Simulation summary

DFT (PBEsol) predicts that tetragonal MgAg₂SnS₄ (space group P-42m, No. 111) has a bulk modulus of 62 GPa.